crystal, functional, remark, electron barrier [eV], hole barrier [eV]
PdCu/Ga2AsSb(110), r2SCAN with HSE06 band edges, this method failed its lab check, 0.18, 0.23
Cmcm BaPd(010)/Fd-3m Si(110) Schottky contact, r2SCAN+rVV10 with HSE06 band edges, this method failed a lab check: a barrier's change between two metals on one substrate, 0.65, 0.46